Calculated properties

compound, case, functional, remark, result
surface reaction CH3C(CH)CHC(CH3)CH2O* + O* ⟶ CH3C(C)CHC(CH3)CH2O* + OH* on the Ru(0001) slab, -, r2SCAN+rVV10//rev-vdW-DF2, not checked against measurements, reaction energy for separately adsorbed reactants and products 0.37 eV
anatase TiO2 co-doped with 1 N substituting for O and 1 interstitial H per 8 formula units, "lowest in energy of the configurations sampled, Cm structure relaxed to zero stress, undistorted anatase axes a ≤ b", r2SCAN+rVV10, not checked against measurements; includes local shifts around the defects, average polar shift of Ti in the a direction 0.021 Å; average Ti polar off-centering along b 0.000 Å; average Ti polar off-centering along c 0.004 Å; point-charge polarization with formal ionic charges 3.8 μC/cm²